First-principles data

formula & case & theory & density of electronic states g(E) within roughly 0.2 eV on either side of the Fermi level [states/eV per atom] \\
\hline
MgAuSb & (110) film, about 11 Å thick (on the ordered crystal's own axes), with Zn for the outermost Mg & PBEsol & 0.218 \\